We ran r²SCAN+rVV10 on a substrate-free HfO₂ film with a thickness of 8 cation layers, cut parallel to the (101) plane of the polar Pca21 crystal (in-plane lattice biaxially strained by -3%, c is the polar axis, negative face decorated with H⁺ and positive face with OH⁻, each at 1 per 34 Å²) (remark: not checked against measurements; sensitive to the arrangement of H; the k-mesh can miss a band edge) and found that its electron affinity (from the bulk band edge, polarization's positive face) is 1.50 eV and its electron affinity (from the bulk band edge, polarization's negative face) is 1.42 eV.
When a free-standing (101) film of 8 cation layers cut from polar orthorhombic (Pca21) Hf0.5Zr0.5O2 (polar axis c, Hf and Zr in alternate planes, with 2 × (OH⁻ added on the positive face and H⁺ added on the negative face) per 37 Å² cell) is calculated with one-shot HSE06 on r²SCAN+rVV10 orbitals and geometries (remark: not checked against measurements; it may have no barrier to the lower form; sensitive to the arrangement of H; only metastable; the k-mesh can miss a band edge), the electron affinity (from the bulk band edge, polarization's positive face) is 0.89 eV and the electron affinity (from the bulk band edge, polarization's negative face) is 0.32 eV.